DFT results

DFT-r2SCAN predicts that tetragonal Rh2InSn in I4/mmm, No. 139 has an ε1 at 633 nm of 2.9 and an optical dielectric constant (imaginary part, 633 nm) of 16.
DFT-r2SCAN predicts that monoclinic Pt3In5Sn in C2/c, No. 15 has a volume of 21.9 Å³/atom.
DFT-r2SCAN gives TiAu4Al in Cmmm an ε″ (interband, 0.5 eV) of 18, an ε″ (interband, 0.75 eV) of 21, an ε″ (interband, 1 eV) of 26, an ε″ (interband, 1.25 eV) of 26, an ε″ (interband, 1.5 eV) of 30 and an ε″ (interband, 2 eV) of 23.
DFT-r2SCAN gives OsSe2 in Pa-3 a modulus of elasticity in shear of 118 GPa, a Young's modulus of 289 GPa, a Poisson's ratio ν of 0.22, a crystallographic density Dx of 10.8 g/cm³, a B of 172 GPa and a universal anisotropy index A^U of 0.27.